Calculated properties

According to PET-MAD-S 1.6 (machine-learned potential), GaAlSb2 (P3m1) has a Voigt–Reuss–Hill shear modulus of 29.25 GPa, an E_VRH of 73.57 GPa, an elastic stiffness coefficient c11 of 93.85 GPa, an elastic stiffness coefficient c12 of 34.59 GPa, an elastic stiffness coefficient c13 of 22.21 GPa and an elastic stiffness coefficient c33 of 109.3 GPa. According to SevenNet-l3i5 (machine-learned potential), trigonal HgMg2SeTe2 (P3m1) has a Voigt–Reuss–Hill shear modulus of 13.47 GPa, an E_VRH of 35.86 GPa, an elastic stiffness coefficient c11 of 56.39 GPa, an elastic stiffness coefficient c12 of 27.26 GPa, an elastic stiffness coefficient c13 of 22.07 GPa and an elastic stiffness coefficient c33 of 63.28 GPa. According to PET-OMAD-S+D3(BJ) (machine-learned potential), orthorhombic ordered In0.75Al0.25As (Pmm2) has a Voigt–Reuss–Hill shear modulus of 26.60 GPa, an E_VRH of 69.77 GPa, a νH of 0.312, a hardness (Vickers, empirical estimate) of 4.016 GPa, a longitudinal wave velocity of the polycrystalline aggregate of 4.256 km s⁻¹ and a polycrystalline transverse sound velocity of 2.226 km s⁻¹. At the PET-OMAD-S (machine-learned potential) level, Pt3PdGeSi3 (Pm) shows a Voigt–Reuss–Hill shear modulus of 61.23 GPa and an E_VRH of 164.3 GPa. At the PBEsol level, cubic perovskite MgSnO3 shows a Voigt–Reuss–Hill shear modulus of 72.78 GPa, an E_VRH of 186.6 GPa, an elastic stiffness coefficient c11 of 280.8 GPa, an elastic stiffness coefficient c12 of 73.70 GPa and an elastic stiffness coefficient c44 of 57.29 GPa. According to PET-OMAD-S (machine-learned potential), rhombohedral ordered Al0.2Sc0.8N (R-3m) has a Voigt–Reuss–Hill shear modulus of 154.5 GPa, an E_VRH of 371.6 GPa, an elastic stiffness coefficient c11 of 427.8 GPa, an elastic stiffness coefficient c12 of 104.5 GPa, an elastic stiffness coefficient c13 of 93.50 GPa and an elastic stiffness coefficient c33 of 437.4 GPa. According to PET-OMat-S (machine-learned potential), orthorhombic NdLaAl2Si2 (Imm2) has a Voigt–Reuss–Hill shear modulus of 52.99 GPa, an E_VRH of 130.3 GPa, a νH of 0.230, a longitudinal wave velocity of the polycrystalline aggregate of 5.567 km s⁻¹, a polycrystalline transverse sound velocity of 3.299 km s⁻¹ and a Debye temperature ΘD from the average sound velocity of 386.1 K. At the EAM (force field) level, trigonal Co2CuAg (P3m1) shows a Voigt–Reuss–Hill shear modulus of 40.42 GPa, an E_VRH of 110.4 GPa, an elastic stiffness coefficient c11 of 193.0 GPa, an elastic stiffness coefficient c12 of 119.6 GPa, an elastic stiffness coefficient c13 of 93.45 GPa and an elastic stiffness coefficient c33 of 233.1 GPa. At the PET-MAD-S 1.6 (machine-learned potential) level, HfTaCSi (R3m) shows a Voigt–Reuss–Hill shear modulus of 77.52 GPa, an E_VRH of 203.2 GPa, an elastic stiffness coefficient c11 of 274.1 GPa, an elastic stiffness coefficient c12 of 97.72 GPa, an elastic stiffness coefficient c13 of 153.1 GPa and an elastic stiffness coefficient c33 of 262.9 GPa. At the PET-OMat-S (machine-learned potential) level, HfTi2N3 (C2/m) shows a Voigt–Reuss–Hill shear modulus of 146.0 GPa, an E_VRH of 367.7 GPa, a νH of 0.260, a longitudinal wave velocity of the polycrystalline aggregate of 7.306 km s⁻¹, a polycrystalline transverse sound velocity of 4.163 km s⁻¹ and a Debye temperature ΘD from the average sound velocity of 631.3 K. According to MACE-MPA-0 (machine-learned potential), monoclinic In2GaAlO6 (Cm) has a Voigt–Reuss–Hill shear modulus of 40.34 GPa and an E_VRH of 110.8 GPa. At the PBEsol level, tetragonal KNa2AgO2 (I4mm) shows a Voigt–Reuss–Hill shear modulus of 7.33 GPa, an E_VRH of 20.74 GPa, an elastic stiffness coefficient c11 of 70.41 GPa, an elastic stiffness coefficient c12 of 13.35 GPa and an elastic stiffness coefficient c13 of 33.97 GPa. According to MACE-MPA-0+D3(BJ) (machine-learned potential), tetragonal ordered Sn0.5Si0.5O2 (I41md) has a Voigt–Reuss–Hill shear modulus of 89.95 GPa, an E_VRH of 237.4 GPa, an elastic stiffness coefficient c11 of 419.9 GPa, an elastic stiffness coefficient c12 of 10.25 GPa, an elastic stiffness coefficient c13 of 161.9 GPa and an elastic stiffness coefficient c33 of 558.4 GPa. According to MACE-MPA-0 (machine-learned potential), SiHfCN (P4/mmm) has a Voigt–Reuss–Hill shear modulus of 103.1 GPa, an E_VRH of 270.6 GPa, an elastic stiffness coefficient c11 of 537.7 GPa, an elastic stiffness coefficient c12 of 156.4 GPa, an elastic stiffness coefficient c13 of 160.5 GPa and an elastic stiffness coefficient c33 of 264.2 GPa. According to PBE, HgZnSSe (R3m) has a Voigt–Reuss–Hill shear modulus of 20.37 GPa, an E_VRH of 54.19 GPa, an elastic stiffness coefficient c11 of 83.56 GPa, an elastic stiffness coefficient c12 of 38.26 GPa and an elastic stiffness coefficient c13 of 34.79 GPa. At the LDA level, trigonal CdZn5Se6 (P3m1) shows a Voigt–Reuss–Hill shear modulus of 26.85 GPa, an E_VRH of 71.18 GPa, an elastic stiffness coefficient c11 of 104.2 GPa, an elastic stiffness coefficient c12 of 52.04 GPa and an elastic stiffness coefficient c13 of 42.31 GPa. At the PET-MAD-S 1.6 (machine-learned potential) level, tetragonal ZrNbC2 (P4/mmm) shows a Voigt–Reuss–Hill shear modulus of 169.4 GPa, an E_VRH of 414.2 GPa, an elastic stiffness coefficient c11 of 466.1 GPa, an elastic stiffness coefficient c12 of 181.4 GPa, an elastic stiffness coefficient c13 of 96.23 GPa and an elastic stiffness coefficient c33 of 555.9 GPa. When Zr0.5Nb0.5C (alloy, Fm-3m) is measured, the Young's modulus is 451 GPa (before irradiation). According to vdW-DF, cubic Rb2PtH6 (Fm-3m) (cell parameters taken from Cs2PtH6) has a Voigt–Reuss–Hill shear modulus of 5.63 GPa, an E_VRH of 13.40 GPa, an elastic stiffness coefficient c11 of 16.39 GPa, an elastic stiffness coefficient c12 of 2.64 GPa and an elastic stiffness coefficient c44 of 4.92 GPa. At the MACE-MPA-0 (machine-learned potential) level, monoclinic TaSbO5 (P2/m) shows a Voigt–Reuss–Hill shear modulus of 96.51 GPa, an E_VRH of 244.8 GPa, a νH of 0.268, a longitudinal wave velocity of the polycrystalline aggregate of 6.534 km s⁻¹, a polycrystalline transverse sound velocity of 3.677 km s⁻¹ and a Debye temperature ΘD from the average sound velocity of 521.8 K. At the SevenNet-l3i5 (machine-learned potential) level, monoclinic InAl5 (C2/m) shows a Voigt–Reuss–Hill shear modulus of 6.75 GPa, an E_VRH of 19.50 GPa, a νH of 0.445, a longitudinal wave velocity of the polycrystalline aggregate of 4.267 km s⁻¹, a polycrystalline transverse sound velocity of 1.345 km s⁻¹ and a Debye temperature ΘD from the average sound velocity of 172.3 K. At the PET-OMat-S (machine-learned potential) level, Mg3Se2Te (P-3m1) shows a Voigt–Reuss–Hill shear modulus of 35.91 GPa, an E_VRH of 88.58 GPa, an elastic stiffness coefficient c11 of 102.6 GPa, an elastic stiffness coefficient c12 of 30.43 GPa, an elastic stiffness coefficient c13 of 32.39 GPa and an elastic stiffness coefficient c33 of 102.3 GPa. According to MACE-MPA-0 (machine-learned potential), RuCu2Al6 (I4/mmm) has a Voigt–Reuss–Hill shear modulus of 39.66 GPa, an E_VRH of 104.8 GPa, an elastic stiffness coefficient c11 of 147.1 GPa, an elastic stiffness coefficient c12 of 59.27 GPa, an elastic stiffness coefficient c13 of 81.63 GPa and an elastic stiffness coefficient c33 of 143.0 GPa. According to SevenNet-l3i5 (machine-learned potential), tetragonal ScAlP2 (P4/mmm) has a Voigt–Reuss–Hill shear modulus of 32.81 GPa, an E_VRH of 88.42 GPa, an elastic stiffness coefficient c11 of 150.2 GPa, an elastic stiffness coefficient c12 of 81.51 GPa, an elastic stiffness coefficient c13 of 65.98 GPa and an elastic stiffness coefficient c33 of 143.6 GPa. At the PET-OMat-S (machine-learned potential) level, tetragonal Fe6PtPd (P4/mmm) shows a Voigt–Reuss–Hill shear modulus of 35.61 GPa, an E_VRH of 97.53 GPa, an elastic stiffness coefficient c11 of 144.5 GPa, an elastic stiffness coefficient c12 of 112.8 GPa, an elastic stiffness coefficient c13 of 117.0 GPa and an elastic stiffness coefficient c33 of 137.2 GPa.